We ran r2SCAN on Zr₃Sb₄ in #139 and found that its E_form is -0.63 eV atom⁻¹.
We ran PET-MAD-S 1.6 (machine-learned potential) on RbK₂Bi in #187 and found that its E_form is -0.52 eV atom⁻¹.
When MoCo₅ in #189 is calculated with vdW-DF2 (remark: doubtful: it includes the strain energy of another functional's geometry), the E_form is 0.06 eV atom⁻¹.
We ran PBEsol on Pb6HfO8 in Fm-3m and found that its E_form is -1.50 eV atom⁻¹.
We ran WC on Y₄Co₃Ga in #25 (remark: doubtful: it includes the strain energy of another functional's geometry) and found that its E_form is -0.28 eV atom⁻¹.
We ran r2SCAN on La₃Sb in #221 and found that its E_form is -0.73 eV atom⁻¹.
When Mn₂Ag₂AsS₆ in #12 is calculated with PET-OMat-S (machine-learned potential) (remark: not the ground state), the E_form is -0.32 eV atom⁻¹.
When SnGeSSe in #59 is calculated with r2SCAN (remark: doubtful: it includes the strain energy of another functional's geometry), the E_form is -0.26 eV atom⁻¹.